DFT results

HSE06 predicts that Mg2TaO3 in P-3m1 (remark: doubtful: a missing or small moment may come from starting with too little spin, or none) has an electronic density of states near the Fermi level (within about 0.4 eV) of 0.114 states/eV per atom.
GGA-PBEsol predicts that Cd<sub>3</sub>Zn<sub>4</sub>Se<sub>7</sub> in R3 has a θ<sub>D</sub> from elastic constants of 228.4 K.
r²SCAN predicts that KAgCaSeS in P-1 has a minimum optical phonon frequency ω<sub>min</sub> at the Γ point (imaginary modes negative) of 40.93 cm-1, a relative permittivity ε<sub>r</sub> (electronic contribution, averaged over directions) of 3.989 and a direction-averaged n(0) of 1.997.
GGA-PBEsol gives YSc<sub>2</sub>InN<sub>4</sub> in P4/mmm (biaxially strained by -1% in the (001) plane) (remark: doubtful) a minimum optical phonon frequency ω<sub>min</sub> at the Γ point (imaginary modes negative) of -157.2 cm-1.
MACE-MPA-0 (machine-learned potential) predicts that LaZnSi in I-4m2 has a Hill-averaged shear modulus G<sub>H</sub> of 50.81 GPa, an E<sub>VRH</sub> of 122.6 GPa, an elastic stiffness constant C<sub>11</sub> of 124.5 GPa, an elastic stiffness constant C<sub>12</sub> of 49.39 GPa, an elastic stiffness constant C<sub>13</sub> of 33.43 GPa and an elastic stiffness constant C<sub>33</sub> of 144.4 GPa.
GGA-PBEsol predicts that LuB<sub>2</sub>C<sub>2</sub> in P4/mbm has an electron-phonon resistivity at 300 K of 16.0 μΩ cm.
r²SCAN gives SrMg2As2 in C2/m a θ<sub>D</sub> from elastic constants of 364.6 K.
HISS+SOC predicts that SrCa<sub>4</sub>CdTe<sub>6</sub> in C2/m has a volume per atom of 32.7 Å3/atom.
HSE06 gives Ca<sub>2</sub>HfZrN<sub>4</sub> in P2/m a computed bandgap of 1.42 eV.
GGA-PBEsol predicts that Nb<sub>2</sub>TiSiC<sub>4</sub> in P3m1 (ε_[11-20] = +0.8%, uniaxial) has a minimum optical phonon frequency ω<sub>min</sub> at the Γ point (imaginary modes negative) of 87.60 cm-1.
HSE06 gives ZrAuCuAl in F-43m (in the unit cell of ZrNiCuAl) (remark: doubtful) an average electron speed at the Fermi level of 7.646 10⁵ m/s.
DD-r2SCANH gives Li<sub>3</sub>AgI<sub>4</sub> in I-42m a computed minimum direct energy gap of 5.638 eV.